First-principles data

Within DFT-LDA, Zn2TeSe [P-4m2] is found to have a ZnSe–ZnTe mixing energy (F-43m endmembers as reference) of 24.55 meV/atom.